{"formula": "ramsdellite-type TiO₂", "xc": "r²SCAN+rVV10", "total magnetic moment per atom [μB/atom]": 0.00}
{"formula": "Na₂Li₂Cu₂Se₃", "sg": "Immm, no. 71", "xc": "DFT-HSE06", "computed band-gap energy [eV]": 1.61}
{"formula": "LiIrBe₂", "sg": "Fm3̄m, no. 225", "xc": "r²SCAN, from the Fermi surface", "directionally averaged Drude plasma energy [eV]": 8.09}
{"formula": "RbScSn₂O₆", "sg": "C2/m, no. 12", "xc": "r²SCAN+rVV10", "compression modulus [GPa]": 84}